α-Ti3AlC2 (0001) on a trigonal CaMg2Bi2 (0001) substrate / r2SCAN+rVV10 (remark: this method failed a lab check: work of separation) / work per unit area to separate the interface into two free surfaces 2.20 J m-2
crystalline HfNbC2 electrode on zirconia, interfacial oxygen 4.5 nm⁻² / r²SCAN (remark: a learned potential made the glass; this method failed its lab check) / WF_eff 3.619 eV